Calculated properties

monoclinic V3GaO8 (Cm), [010] axis strained uniaxially by -1.2% / r2SCANh / net spin moment: 0.2 μB/atom
monoclinic Ni3PdAg (C2/c) / BLYP / net spin moment: 0.4 μB/atom
cubic Mg3NiO4 (Pm-3m) / LDA / net spin moment: 0.0 μB/atom
FePd2Cu (P4/mmm), +1.5% uniaxial strain along [001], other dimensions held / PBEsol+SOC / net spin moment: 0.9 μB/atom
wolframite-type NiMoO4 (P2/c), -2% biaxial strain in the (001) plane / r²SCAN (remark: not the ground state) / net spin moment: 0.3 μB/atom
CoPt2 (Immm), on the lattice of RhPt2 / HSE06 / net spin moment: 1.0 μB/atom
Ca2IrNi (R3m) / r2SCAN+rVV10 / net spin moment: 0.1 μB/atom
tetragonal Y3Co2Ga (P4/mmm), -2.25% isotropic strain within the (001) plane / HSE03 / net spin moment: 0.3 μB/atom
cubic TiFe4Au (F-43m) / r2SCAN+rVV10 (remark: doubtful) / net spin moment: 1.5 μB/atom
tetragonal NbAl2Mn3 (P4/mmm) / LDA / net spin moment: 0.6 μB/atom
cubic CrIr3 (Pm-3m) / LDA / net spin moment: 0.3 μB/atom
tetragonal Fe2B, at 8 GPa / optB88-vdW / net spin moment: 1.2 μB/atom [lab value: Fe2B (I4/mcm) at ambient pressure: saturation moment per atom 1.27 μB (0 K, absolute saturation)]